[r2SCAN+rVV10] TiNiSi-type MnNiGe: calculated band gap = 0.0 eV
[PBE] CsZnAlTe3 (space group #20): formation energy = -0.7 eV/atom